First-principles data

[MEAM (force field)] bcc copper: E − E_fcc = 81.35 meV/atom
[MACE-MPA-0 (machine-learned potential)] Pd (R-3m): E − E_fcc = 12.15 meV/atom
[DFT-PBEsol] hcp lead, started as hcp (remark: doubtful): E − E_fcc = 5.85 meV/atom
[DFT (LDA)] Pt (platinum) (R3̄m) (remark: doubtful: it includes the strain energy of another functional's geometry): E − E_fcc = 43.63 meV/atom
[RPA@r²SCAN] hcp strontium: E − E_fcc = 6.00 meV/atom
[HSEsol] hcp iridium (remark: doubtful: it includes the strain energy of another functional's geometry): E − E_fcc = 118.3 meV/atom